Calculations on the dissociative attachment process e + WClBr → Br⁻ + WCl in the gas phase with B2GP-PLYP-D3(BJ)//ωB97X-D3(BJ) (remark: not checked against measurements; a ground state's spin is unsure) yield a thermochemical reaction threshold ΔE(0 K) of 0.78 eV. With ωB97M-V/SMD//B3LYP-D4, we obtain for Ge-Si bond breaking by HF(aq) in SiGe modeled as a Ge(SiH$_3$)$_3$-SiH$_3$ cluster (microsolvated by 3 additional H2O, c(etchant) = 1 mol/L, direct path without an adduct) (remark: this method missed its lab check; the change with temperature is unreliable; ωB97M-V's barriers for Ge and SiGe are far above those from measured etch rates) a ΔG‡(80 °C, largest rise from reactants or any earlier minimum) of 212.1 kJ mol⁻¹ and a log10(k$_{Eyring}$/s⁻¹) per bond at 80 °C with 1 mol/L etchant of -18.5. With DFT (r2SCAN), we obtain for an O vacancy (charge +2) in Ga$_2$O$_3$ (amorphous) (remark: not checked against measurements; a learned potential made the glass; without the cell's charged background, about 0.2 eV higher per unit of positive charge; with the core hole its sign may differ; some sites aren't minima in HSE06; some sites include a lasting rearrangement of the glass) an initial-state O 1s BE shift (avg. over O within 4 Å of the defect vs. same atoms without it, avg. of 16 sites) of 0.22 eV, an initial-state O 1s binding energy shift (averaged over O atoms within 4 Å of the defect, relative to the same atoms in the defect-free structure, minimum of 16 sites) of 0.00 eV and a maximum over 16 defect sites of the mean initial-state O 1s core-level binding-energy shift of O atoms within 4 Å of the defect, relative to the same atoms without the defect of 0.46 eV. Calculations on a Zn atom (neighbours O at 2.04, 2.06, 2.17 and 2.21 Å; H at 1.65 Å; nearest metal Zn at 2.96 Å; 1.65 Å from the defect) at interstitial H (charge -1; as H on metal; nearest metals Zn at 1.7 Å, Zn at 1.8 Å, In at 2.8 Å, Zn at 2.9 Å and Zn at 3.1 Å) in a-InZnO (In:Zn = 1:1) with r2SCAN ΔSCF (remark: not checked against measurements; a learned potential made the glass; usually not the lowest form at this charge; without the cell's charged background, about 0.2 eV higher per unit of positive charge) yield a Zn 2p chemical shift in binding energy, referenced to the average of all Zn sites in the defect-free film of -0.07 eV. Calculations on one added water molecule (whole or as two hydroxyls) in amorphous In-Ga-Zn oxide (In:Ga:Zn = 2:1:1) (Fermi level at the conduction band minimum, against water vapour) with hybrid DFT (HSE06) (remark: a learned potential made the glass; not checked against measurements, and a related check on crystals missed; without dispersion) yield a standard deviation over sites beside voids of the formation energy (charge 0, as two hydroxyls) of 0.28 eV and a standard deviation over sites beside voids of the formation energy (charge 0, as a whole molecule) of 0.44 eV. Calculations on Si-Ge bond breaking by NH$_3$(aq) in SiGe modeled as a SiH$_2$(GeH$_3$)-GeH$_3$ cluster (microsolvated by 3 additional H2O, c(etchant) = 1 mol/L, direct path without an adduct) with PBE0-D3(BJ)/SMD//B3LYP-D4 (remark: this method missed its lab check) yield a reactant-complex free energy at 25 °C, referenced to the free reactants of 24.8 kJ mol⁻¹, a ΔG(separated reactants → intermediate) at 25 °C, with the bond cleaved and a new substituent on the central atom of 110.9 kJ mol⁻¹, a Gibbs energy ΔG of transition state 2 (transfer of hydrogen) relative to the infinitely separated reactants at 25 °C of 120.8 kJ mol⁻¹ and a ΔG(separated reactants → product complex) at 25 °C of 6.8 kJ mol⁻¹. Calculations on an O atom (bonded to 1 In and 2 Ga; to 2 In and 2 Ga without the defect; 3.33 Å from the defect) at interstitial H (charge -1; as a hydroxyl; nearest metals In at 2.6 Å, In at 2.8 Å, Ga at 2.9 Å, Ga at 3.0 Å and Ga at 3.4 Å) in a-InGaO (In:Ga = 1:2) with LAK on r2SCAN geometries (remark: such values missed their lab check; a learned potential made the glass; metals trap two of the electrons, and in HSE06 such forms are almost never as stable as charge +1; the sign means little, as η is near 1) yield a C_Q(¹⁷O) of -3.65 MHz. With RPBE, we obtain for the Σ3 (44-5)/(-2-27)[1-10] asymmetric tilt grain boundary in fcc Rh (remark: not checked against measurements) a W$_{sep}$ (work of separation) of 3.06 J m⁻². With transition-state theory on HSE06-D3(BJ)//r2SCAN+rVV10, we obtain for (1-ethyl-1,4-cyclohexadiene)(ethylbenzene)ruthenium adsorbed on amorphous Si3N4 with 4.3 NH2 and 4.3 NH per nm² (1.16 nm² cell, gas at 10 Pa) (remark: not checked against measurements; crowded by its periodic images; one patch of a glass that a learned potential made; the slab has a lower form) a log10 of the equilibrium fractional coverage by the intact molecule at 250 °C, ignoring reactions of -4.0. With optB88-vdW//rev-vdW-DF2, we obtain for dissociation of adsorbed SiCl$_3$CH$_2$CHCH$_2$ into adsorbed SiCl$_2$CH$_2$CHCH$_2$ and an adsorbed Cl atom on Si-terminated PtSi(011) (axes b < a < c) (remark: the same calculation in rev-vdW-DF2 missed its lab check) an activation energy (E$_a$) relative to the adsorbed reactant state of 0.97 eV and a saddle-point energy with respect to the gaseous reactant of -0.86 eV. Calculations on cerium-doped Pca2_1 HfO$_2$ (12.5% of cation sites) with the dopants filling neighbouring cation planes perpendicular to the polar c axis successively (no applied stress, Hf$_{28}$Ce$_4$O$_{64}$ model cell, single-domain crystal, axis convention: 1 the longest axis, 3 parallel to P on the fluorite-referenced branch) with r2SCAN+rVV10 (remark: not checked against measurements) yield an elastic constant C$_{44}$ of 92 GPa, an elastic constant C$_{55}$ of 85 GPa and an elastic constant C$_{66}$ of 125 GPa. Calculations on the gas-phase ion-pair formation e⁻ + GeMe2(CF3) → GeMe2⁺ + CF3⁻ + e⁻ with r2SCAN-D4//ωB97X-D3(BJ) (remark: not checked against measurements) yield a thermochemical reaction threshold ΔE(0 K) of 8.36 eV. Calculations on N$_\text{O}$ in monoclinic ZrO$_2$ (space group P2$_1$/c, No. 14) (minimum-energy configuration at every charge state) with hybrid DFT (HSE06) (remark: the supercell may bias an open shell's anisotropy; not checked against measurements) yield a formation energy change ΔE$_{form}$ at the VBM for defect charge +4 and a -1.5% hydrostatic change in cell volume of 169 meV, a formation energy change ΔE$_{form}$ at the VBM for defect charge +4 and a +1.5% hydrostatic change in cell volume of -196 meV, a ΔE$_{form}$ (-2% biaxial strain, (001) plane, q = +4, E$_F$ at VBM) of -294 meV, a ΔE$_{form}$ (+2% biaxial strain, (001) plane, q = +4, E$_F$ at VBM) of -94 meV, a ΔE$_f$ (q = +4, E$_F$ = E$_{VBM}$) at -1% strain under uniaxial stress along [100] of -4 meV and a ΔE$_f$ (q = +4, E$_F$ = E$_{VBM}$) at +1% strain under uniaxial stress along [100] of 0 meV. Calculations on an adatom of Ni on free-standing monolayer InSe with r2SCAN+rVV10 (remark: the same atoms are lower as another defect; not checked against measurements) yield a defect formation energy in the neutral charge state, with the Ni chemical potential set by fcc Ni of 2.69 eV. Calculations on the gas-phase ion-pair formation e⁻ + SbCl2(NMe2) → SbCl2⁻ + NMe2⁺ + e⁻ with PBE0-D3(BJ)//ωB97X-D3(BJ) (remark: not checked against measurements; a ground state's spin is unsure; the ion is taken intact, though it has a lower isomer) yield a thermochemical reaction threshold ΔE(0 K) of 9.18 eV. Calculations on the reaction CH3* + H* → CH4(g) (recombinative desorption) at two bonded surface atoms (Si-CH3 and Si-H) on otherwise H-saturated Si(110) (surface cell area 1.25 nm²) with RPBE//r2SCAN+rVV10 (remark: not checked against measurements) yield a reaction energy with products at infinite separation of 1.31 eV, a reaction energy, final state = products on the surface before desorption of 1.44 eV and an E$_{des}$ (product) of -0.13 eV. Calculations on Nb/1T-ZrS$_2$ monolayer with one upper-face S monovacancy (one Nb atom, no substrate) with rev-vdW-DF2 on r2SCAN+rVV10 geometries (remark: not checked against measurements) yield a through-sheet diffusion barrier from above, starting at the landing site of 1.17 eV and a bottom-to-top penetration barrier (E$_b$) from the as-landed adsorbed state of 1.98 eV. Calculations on gaseous Ti(vinyl)Cl3 (name: trichloro(vinyl)titanium) with binary-encounter-Bethe (BEB) theory on Hartree-Fock orbitals with an ωB97M-V threshold (remark: not checked against measurements; Hartree-Fock's electronic state may differ from DFT's) yield a k$_{iz}$ (Maxwellian, T$_e$ = 2 eV) of 2.3e-16 m³/s, a k$_{iz}$ (Maxwellian, T$_e$ = 3 eV) of 2.4e-15 m³/s, a k$_{iz}$ (Maxwellian, T$_e$ = 5 eV) of 1.9e-14 m³/s and a k$_{iz}$ (Maxwellian, T$_e$ = 10 eV) of 1.1e-13 m³/s. With rev-vdW-DF2, we obtain for the reaction Al(Cp)* → Al* + (Cp)* on Al/Rh-terminated RhAl(110) (remark: this method puts whole depositions too far uphill) a ΔE$_r$ (each adsorbed species calculated separately) of 0.65 eV. With PBE0-D3(BJ), we obtain for the gas-phase reaction TaCl4(OPh) → TaCl4 + OPh an interatomic distance from tantalum to the oxygen atom of the leaving ligand in the reactant of 1.859 Å, a total WMBO to the leaving ligand of 1.04, a relaxed bond force constant k$_{relaxed}$ for the bond that dissociates of 423 N/m, a q$_{Bader}$(leaving ligand) in the reactant of -0.48 e and an electronic bond dissociation energy without fragment relaxation of 421 kJ mol⁻¹. With r2SCAN with spin–orbit coupling + Boltzmann transport with a constant mean free path, we obtain for TaB (space group Cmcm, No. 63) (r2SCAN-optimized geometry with lattice parameters c < a < b) (remark: the same calculation in r2SCAN missed its lab check) a 295 K Hall concentration (unsigned, from the mean Hall coefficient) of 0.851 ×10²² cm⁻³ and a μ$_H$(295 K) per nm of mean free path of 4.37 cm2/V·s. With transition-state theory on HSE06-D3(BJ)//r2SCAN+rVV10 (no better than guessing on published processes), we obtain for the initial uptake of tricarbonyl(trimethylenemethane)ruthenium after the inhibitor butanethiol (100 Pa; a full layer wherever it stays) on Cu$_2$O(100) at a bridging OH coverage of 5.6 nm⁻² (a proxy for the native oxide on Cu) versus amorphous SiO$_2$ at a surface OH coverage of 4.1 nm⁻² (precursor gas at 10 Pa) (remark: r2SCAN+rVV10 missed its lab check on sticking probabilities; first steps on ideal surfaces, not a film's selectivity; one patch of a glass that a learned potential made; the reference surface relaxed to a lower form; the slab has a lower form; this approach missed its lab check on selectivity; uptake on oxidised Cu may be too low) a log₁₀ of the uptake-rate ratio of oxidized Cu to SiO$_2$ at 150 °C of -69.1. Calculations on γ-NiZrH$_3$ (r2SCAN-relaxed structure, a < c < b) with LAK yield an average carrier speed at the Fermi level of 4.60 ×10⁵ m/s. Calculations on a Si atom (in Cl5Si2; bonded to 3 Cl and Si, and to O of the surface) of reacted Si2Cl6 (split into Cl5Si2 (on Hf and O) and Cl (on Hf)) on (-111)-oriented monoclinic HfO$_2$ after surface hydroxylation (2.3 × 10¹⁴ terminal and 2.3 × 10¹⁴ bridging OH groups/cm²) (surface coverage 0.76 nm⁻²) with r2SCAN ΔSCF on r2SCAN+rVV10 geometries (remark: its lab check passed, but had no case like this; other products may be lower) yield a Si 2p3/2 binding energy (referenced to the vacuum level of the adsorbate-free surface, calibrated to one measured line) of 107.56 eV.